According to DFT (PBE), orthorhombic Rb2PtSe2 (Immm) has a volume per atom of 31 Å^3/atom.
According to r2SCAN meta-GGA, orthorhombic EuMn2B6 (Immm) has a largest atomic magnetic moment of 6.61 μB, a magnetization of 0.00 T, a Fermi-level spin polarization magnitude of 0.0 % and an energy of the lowest non-ferromagnetic order relative to the ferromagnetic state of -115 meV per magnetic atom.
According to r²SCAN+rVV10, rhombohedral Cs2Rb3AgAu4 (R-3m) has a ΔEf of -0.2 eV/atom.
According to r2SCAN meta-GGA, orthorhombic PbHgF4 (Fddd) has a shear modulus of 18 GPa and a Young modulus of 50 GPa.